## wurtzite GaN alloyed with Mg at 8.33% of the metal sites and O at 8.33% of the non-metal sites, stress-free, one quasi-random Ga44Mg4N44O4 cell, single domain
LDA results
remark: the same calculation in r2SCAN+rVV10 missed its lab check
piezoelectric constant d33: 3.4 pm/V
piezoelectric constant d31: -1.8 pm/V
piezoelectric constant d15: -3.9 pm/V
piezoelectric constant d33,f of a clamped film (along c): 2.45 pm/V